* TiO₂ (space group P4₂/mnm, #136), constrained to the SnO₂ lattice: HSE03 computed direct band gap 2.657 eV; vs measured: unstrained TiO2 (rutile, P42/mnm): smallest direct gap 3.2 eV
* Fe₂CoAl (space group P4/mmm, #123): PBE V/N 11.9 A^3/atom
* WSSe (space group P6̄m2, #187): PET-MAD-S 1.6+D3(BJ) (machine-learned potential) V/N 19.3 A^3/atom
* gamma-Ge₃N₄ (space group Fd3̄m, #227), +1.5% strain applied along the [001] axis: PW91 computed band-gap energy 2.01 eV
* WS2, sheet: PBE work function 5.64 eV
* Cu9In2Sn (space group P-3m1): PBEsol formation energy 0.00 eV/atom
* spinel Zr₃N₄: revPBE computed direct band gap 0.824 eV; vs measured: Zr3N4 (cubic Th3P4 type, I-43d): band gap 1.6 eV (direct; spectroscopy combined with theory, soft X-ray spectroscopy)
* SnSe₂, nanosheet: r2SCAN average electron effective mass 0.33 m_e
* CaPdBr6 (space group R-3): RPBE incompressibility 21 GPa
* CdPbSe₂ (space group R3̄m, #166): PBEsol (remark: doubtful: the gap is so narrow that the bands may be inverted) hole effective mass mh* harmonically averaged over directions 0.405 m_e
* TaWO₄ (space group I4₁md, #109): PET-OMat-S (machine-learned potential) (remark: doubtful: it relaxed to a cell whose proportions differ from the given one's by over 8%) stiffness matrix element C44 71.26 GPa, VRH Poisson's ratio 0.332, polycrystalline longitudinal sound velocity 5.663 km s⁻¹, polycrystalline shear wave velocity 2.843 km s⁻¹, elastic Debye temperature θD 408.1 K
* hexagonal diamond Sn (space group P6₃/mmc, #194): rSCAN computed band-gap energy 0.00 eV; vs measured: Sn (α (gray tin)): band gap 0.0 eV